Calculated properties

rhombohedral CuK$_4$Br$_5$ in R3m by PET-MAD-S 1.6 (machine-learned potential) => E$_f$ -1.56 eV per atom
RuB in P-6m2, at 6 GPa by r2SCAN => atomic volume 9.9 Å³/atom
BaMn2Ge2 in I4/mmm, no spin by vdW-DF2 => atomic volume 22.4 Å³/atom
cubic CuIrSc$_2$ in Fm$\bar{3}$m by HISS => C44 62.42 GPa, isotropic Poisson ratio (VRH) 0.330, longitudinal acoustic velocity (polycrystalline average) 4.906 km s⁻¹, transverse sound velocity v$_t$ of the polycrystalline aggregate 2.470 km s⁻¹, Debye temperature from elastic constants 322.1 K
tetragonal Ni$_2$BeSi in P4/mmm by HSE06 => atomic volume 9.8 Å³/atom
rhombohedral Sn$_7$C$_2$Si$_5$ in R3m by PBEsol => atomic volume 23.6 Å³/atom
tetragonal SnGeSi$_6$ in I$\bar{4}$, +1.2% (100) biaxial strain by PBEsol (remark: doubtful: the gap is so narrow that the bands may be inverted) => hole effective mass m$_h$* harmonically averaged over directions 0.171 m₀
tetragonal Ni$_3$PtFe$_2$Cr$_2$ in I4mm by LDA => total magnetic moment per atom 0.72 μB per atom
wolframite-type indium niobate, +1% (001) biaxial strain by PBEsol => calculated minimum direct band gap 3.328 eV
rhombohedral indium monoselenide, +2.4% (10$\bar{1}$0) biaxial strain by r2SCAN+D3(BJ) => atomic volume 30.7 Å³/atom
monoclinic V$_6$Ti$_2$Zr in C2/m, in the unit cell of ZrTi$_2$Nb$_6$ by PBEsol => average distance from each atom to its closest neighbor 2.611 Å, ⟨d⟩ from the V site to its 14 NNs 3.041 Å
tetragonal Ni$_3$Au$_2$CoSi$_6$ in P4mm by r2SCAN => density of electronic states g(E) within roughly 0.4 eV on either side of the Fermi level 0.331 states/eV per atom